We ran r2SCAN+rVV10 on hexagonal MoS₂(0001) on top of α-CdP₂(100) and found that its work per unit area to separate the interface into two free surfaces is 0.38 J m-2, its shortest nearest-neighbor distance across the interface is 2.86 angstrom and its interface dipole barrier is 0.06 eV.
When rhombohedral GeSb₂Te₄(0001) on rhombohedral InF₃(011̄2) is calculated with r2SCAN+rVV10 with HSE06 band edges, the VBO (GeSb₂Te₄ − InF₃) is 5.77 eV.
We ran r2SCAN+rVV10 on orthorhombic LaScO₃(100) on top of rutile IrO₂(100) (remark: this method missed its lab check) and found that its out-of-plane electronic dielectric constant of the film is 4.66.
When TiAl3 on H-terminated diamond(111) is calculated with r²SCAN, the interfacial energy σ is 0.66 J m-2.
When largely disordered NiY on amorphous ZrO2 with 7 O/nm² between them is calculated with r²SCAN (remark: a learned potential made the glass), the workfunction of the detached gate metal is 3.160 eV.
When PdSi on amorphous HfO2 is calculated with r2SCAN with HSE06 band edges (remark: a learned potential made the glass; doubtful), the p-type Schottky barrier is 3.764 eV.
We ran r2SCAN+rVV10 with HSE06 band edges on Mo(110) on LiF(001) (rock salt structure) and found that its n-type Schottky barrier is 5.81 eV.
When trigonal Sb₂Te(0001) on top of cubic MnSe(100) is calculated with r2SCAN+rVV10, the shortest nearest-neighbor distance across the interface is 3.13 angstrom and the interface dipole barrier is -0.05 eV.
When tetragonal WSi₂(001) on top of cubic Pd₃Sn(100) is calculated with r2SCAN+rVV10, the work per unit area to separate the interface into two free surfaces is 4.34 J m-2, the shortest nearest-neighbor distance across the interface is 2.27 angstrom and the Φ(WSi₂) − Φ(Pd₃Sn) is -0.34 eV.
When a MoSTe/WS₂ van der Waals heterostructure is calculated with r2SCAN+rVV10 with HSE06 band edges (remark: this method failed a lab check: barrier for holes), the VBO (WS₂ − MoSTe) is -1.039 eV.
When Ta₂Si on 6H-SiC(0001) is calculated with r2SCAN with HSE06 band edges (remark: this method failed its lab check), the n-type Schottky barrier is 0.68 eV and the p-type Schottky barrier is 2.23 eV.
When tetragonal BiOF(001) on cubic GeTe(100) is calculated with r2SCAN+rVV10 with HSE06 band edges, the VBO (BiOF − GeTe) is -3.17 eV.
When crystalline Ru3Ni on amorphous ZrO2 with 2 O/nm² between them is calculated with r²SCAN (remark: a learned potential made the glass; this method failed its lab check), the effective work function is 4.635 eV.
When P-4m2 AlInAs2(001) [zincblende (100)] on Cmcm BaZnOS(010) is calculated with r2SCAN+rVV10, the work per unit area to separate the interface into two free surfaces is 0.51 J m-2, the shortest nearest-neighbor distance across the interface is 2.65 angstrom and the interface dipole barrier is 0.57 eV.
When monolayer MoTe2 on PdTe2 is calculated with r2SCAN+rVV10, the unrelaxed W_sep is 0.287 J m-2, the out-of-plane spacing between the 2D layer and the electrode is 3.649 angstrom, the work function Φ of the contact is 4.797 eV and the VL shift on addition of the two-dimensional layer is -0.257 eV.
We ran r²SCAN on HfB₂ on α-Ga₂O₃(0001) and found that its interfacial energy σ is -1.52 J m-2.